First-principles data

1. Ce-substituted HfO₂ with the tetragonal P42/nmc structure and an Ce cation fraction of 37.5%, zero stress, one Hf₂₀Ce₁₂O₆₄ special quasirandom structure (SQS): r²SCAN+rVV10 (remark: the tetragonal cell is distorted, and is tetragonal only on average) smallest of the three pseudocubic lattice parameters 5.195 Å, pseudocubic lattice parameter bpc, with apc ≤ bpc ≤ cpc 5.220 Å, length of the longest pseudocubic cell edge 5.298 Å
2. Cu(H₂O)₄+ + CH₄N₂O = Cu(CH₄N₂O)(H₂O)₂+ + 2 H₂O (in water), ligand, in any protonation state: urea: r²SCAN-D4/SMD//B3LYP-D4 with no outer waters (remark: the same calculation in ωB97M-V/SMD missed its lab check; the method's mean absolute error on like measurements is 8.8 log units) common logarithm of the equilibrium binding constant at 25 °C 2.5
3. near-interface O vacancy with Cl incorporated in an amorphous Al₂O₃/bixbyite In₂O₃(001) stack, in the amorphous Al₂O₃, 5.2 Å away from interface 1: HISS (remark: one site in one model; a nearby site is lower; a lower state of another sort isn't counted; a lower structure may be missing; not checked against measurements) binding energy with respect to free atomic chlorine (positive if bound) for EF at the valence band edge of bixbyite-type In₂O₃ 0.57 eV, binding energy with respect to free atomic chlorine for a mid-gap Fermi level in bixbyite-type In₂O₃ (positive means favourable) 2.35 eV
4. gaseous Si(NHMe), name: (methylamido)silicon: CCSD(T)//ωB97X-D3(BJ) (remark: not checked against measurements) ionization energy without geometry relaxation 6.69 eV, ionization energy (adiabatic) 6.63 eV
5. monoclinic hafnium oxide, W atom occupying a Hf lattice site, overall spin moment 2 μB when the defect charge is -2, 1 μB when it is -3, metastable arrangement when it is -3: r2SCAN meta-GGA (remark: one charge is never the lowest (negative U); the same atoms are lower as another defect; one charge would lose its carrier to a band; one vibration describes it poorly; from an extrapolated curve; such values missed their lab check) Huang–Rhys factor S for relaxation in charge state -3 from the geometry of charge state -2 34
6. tellurium–lanthanum neutral-atom pair in isolation, lowest-energy electronic solution found, vs. two non-interacting atoms: scalar-relativistic CCSD(T) (remark: not checked against measurements) interaction energy at a separation of 0.4 Å 7252.7 eV, interaction energy at a separation of 0.45 Å 5188.9 eV, interaction energy at a separation of 0.5 Å 3789.4 eV, interaction energy at a separation of 0.6 Å 2079.2 eV, interaction energy at a separation of 0.7 Å 1256.0 eV, interaction energy at a separation of 0.8 Å 794.9 eV
7. amorphous In-Ga-Zn oxide (In:Ga:Zn = 2:2:1), O atom (bonded to 2 In, 1 Ga and 1 Zn at 1.90 to 2.63 Å), defect-free, quenched sample 6: r²SCAN with semicore states (remark: such values missed their lab check; a learned potential made the glass) C_Q (e²qQ/h) of ¹⁷O 4.16 MHz
8. H-precovered Si(001)-(2×1), reaction site excepted, with one Ge atom in the subsurface directly under the site, reaction Cl* + H* → HCl(g) (recombinative desorption) at the two atoms of one dimer (Si-Cl and Si-H), 2.36 nm² slab cell: r²SCAN+rVV10 (remark: not checked against measurements) reaction energy including product desorption 3.07 eV
9. transition state of the gas-phase protolysis Ir(MeCp)(chd) + HI → Ir(chd)I + MeCpH, singlet path; MeCpH: 1-methylcyclopentadiene, chd: 1,3-cyclohexadiene: ωB97X-D3(BJ) d(H–C) of the forming bond 1.16 Å, BO_Mayer(H–C) of the forming bond 0.76
10. W at the Σ5 (310)[001] symmetric tilt grain boundary in bcc Mo, Mo-site substitution, solute areal density 1.27 nm⁻²: r²SCAN + Landauer transport (remark: this method missed its lab check on pure metals' clean boundaries; the solute hardly binds there; the solute's site lies off the boundary plane; may not be converged) solute contribution to the specific grain boundary resistance 0.003 fΩ m², AR 0.671 fΩ m², mean electron reflection probability 45.2 %, Landauer conductance per unit area 0.6728 ×10¹⁵ S/m²
11. gas-phase reaction Hf(NMe2)3(OMe) → Hf(NMe2)2(OMe) + NMe2: CCSD(T)//PBE0-D3(BJ) (remark: not checked against measurements) bond dissociation energy at 298 K (as an enthalpy) 392.6 kJ mol⁻¹
12. rutile-type TiO₂–GeO₂ superlattice with (100) interfaces, 1 and 1 cation planes in turn, stress-free, space group Cmmm: DFT (PBEsol) (remark: not checked against measurements) theoretical band gap Eg 1.24 eV
13. 0.25 ML O(hcp)/Ru(0001)-(2×2), Ru atom (bonded to 7 C, and to 3 Ru of the surface) of intact adsorbed tricarbonyl(1,3-cyclohexadiene)ruthenium, areal coverage of 0.99 per square nanometer: r²SCAN on r²SCAN+rVV10 geometries initial-state Bader charge of Ru (no core hole) 0.70 e, net Bader charge of the core-ionized ruthenium atom, core-hole charge included 0.29 e, extra electrons in the adsorbate's Bader volumes with the core hole relative to the ground state (overestimate of charge transfer) 0.94
14. a-SiO₂ (4.1 OH/nm²), reaction O-H* + SiHCl3 → O-SiCl3* + H2 (first ligand exchange), periodic cell with a 1.45 nm² cross section: transition-state theory on RPBE//r²SCAN+rVV10 (remark: r2SCAN+rVV10 missed its lab check on barriers; one patch of a glass that a learned potential made) log_10 r for barrier crossing from the gas phase (r in s⁻¹ per unoccupied site, p = 1 Torr, T = 100 °C) -18.6, log_10 r for barrier crossing from the gas phase (r in s⁻¹ per unoccupied site, p = 1 Torr, T = 200 °C) -14.6, log_10 r for barrier crossing from the gas phase (r in s⁻¹ per unoccupied site, p = 1 Torr, T = 300 °C) -11.9, log_10 r for barrier crossing from the gas phase (r in s⁻¹ per unoccupied site, p = 1 Torr, T = 400 °C) -10.0
15. magnesium oxide (MgO) [Fm3̄m, #225], vacant O site neighboring a vacant O site, charge +1, spin 1/2, about D2h symmetry, nucleus: Mg with 5 O at 2.03 to 2.10 Å, with the most spin, mean of 4 alike: r²SCAN on HSE06 geometries (remark: the isotropic part lacks core polarization) ²⁵Mg isotropic hyperfine coupling constant -11.1 MHz, dipolar hyperfine constant b(²⁵Mg) with A∥ = a + 2b -1.36 MHz
16. cobalt–rubidium neutral-atom pair in isolation, lowest-energy electronic solution found, vs. two non-interacting atoms: scalar-relativistic LDA (remark: not checked against measurements) interaction energy at a separation of 2 Å -0.726 eV, interaction energy at a separation of 2.2 Å -1.180 eV, interaction energy at a separation of 2.4 Å -1.458 eV
17. clean Ir(111) surface, surface Ir atom (bonded to 9 Ir, and to N of the adsorbate; 0.1 Å above the adsorbate-free surface's top heavy atom; one of 2 alike) beside intact adsorbed NH2, areal coverage of 0.98 per square nanometer: r²SCAN on r²SCAN+rVV10 geometries initial-state Bader charge of Ir (no core hole) 0.12 e, net Bader charge of the core-ionized iridium atom, core-hole charge included -0.03 e
18. AlCuY [P6̄2m, #189], r2SCAN-optimized geometry: LAK + Boltzmann transport with a constant mean free path (remark: not checked against measurements) transverse ordinary magnetoresistance Δρ/ρ0 (three-axis mean, B × mean free path = 100 T·nm) 2.5 %, transverse ordinary magnetoresistance Δρ/ρ0 (three-axis mean, B × mean free path = 1000 T·nm) 50 %, longitudinal orbital magnetoresistance Δρ/ρ at Bℓ = 100 T nm, averaged over three axes 1.1 %, longitudinal orbital magnetoresistance Δρ/ρ at Bℓ = 1000 T nm, averaged over three axes 19 %
19. gaseous Mo(NtBu)2H2, name: bis(tert-butylimido)dihydridomolybdenum: B2GP-PLYP-D3(BJ)//ωB97X-D3(BJ) (remark: not checked against measurements) E(neutral) − E(anion) with both at the neutral equilibrium geometry 0.45 eV, adiabatic electron affinity (EA_a) 0.97 eV, vertical detachment energy of the anion 1.47 eV
20. the reaction Co(iPr-amd)2(g) + 2 SiH3CH3(g) → CoSi2(s) + 2 CH3CCH(g) + 4 CH3CN(g) + 2 C2H4(g) + 9 H2(g), iPr-amd: N,N'-diisopropylacetamidinate: RPBE//rev-vdW-DF2 (remark: this method missed its lab check, putting depositions too far uphill) reaction energy (electronic) 8.40 eV, Gibbs free energy change at 200 °C for gaseous reactants and products each at 1 bar -3.12 eV, Gibbs free energy change at 300 °C for gaseous reactants and products each at 1 bar -5.11 eV, Gibbs free energy change at 400 °C for gaseous reactants and products each at 1 bar -7.11 eV
21. the gas-phase dissociative electron attachment e⁻ + AlCl(OtBu) → Al(OtBu) + Cl⁻: ωB97M-V//ωB97X-D3(BJ) (remark: not checked against measurements) thermochemical threshold at 0 K -0.75 eV
22. tungstenite (tungsten disulfide) [P6₃/mmc, #194], Bi atom occupying a W lattice site: HSE06 hybrid DFT (remark: a charge may not be stable; this method missed its lab check) minimum stable charge state -2 e
23. O vacancy near the amorphous Al₂O₃/β-Ga₂O₃(2̄01) interface, a-Al₂O₃ side, 1.0 Å from interface 2, site with 3 Al nearest neighbors: HISS (remark: one site in one model; a lower structure may be missing; the same calculation in HSE06 missed its lab check) effective correlation energy U for defect charge q = +1 -1.24 eV
24. In-for-Ge substitution in suspended single-layer GeS with puckered (phosphorene-like) structure: r²SCAN+rVV10 (remark: a lower bound, as the guest's own compounds aren't counted; not checked against measurements) zero-charge defect formation energy, germanium-rich growth conditions, solid In as reference phase 0.07 eV, zero-charge defect formation energy, sulfur-rich growth conditions, solid In as reference phase -0.26 eV